First-principles data

ordered AgInSe1.5S0.5 in No. 6, +2% uniaxial deformation along [010], cell otherwise fixed
functional: PET-OMat-S (machine-learned potential)
remark: without LO-TO splitting
highest Γ-point phonon frequency: 311 1/cm